crystal; symmetry; functional; remark; ΔH_mix relative to LiSbS2 (C2/c) and LiSbSe2 (C2/c) [meV atom⁻¹]
LiSbSeS; Cc; WC; doubtful: it includes the strain energy of another functional's geometry; 7.977